First-principles data

crystal & system & functional & remark & formation energy relative to the unstrained crystal at +2% biaxial strain in the (001) plane, most stable orientation, defect charge -1, Fermi energy at the valence band edge [meV] \\
\hline
c-Si & Tc interstitial, global-minimum configuration found for each charge state & HSE06 & a charge isn't stable at this strain & -182 \\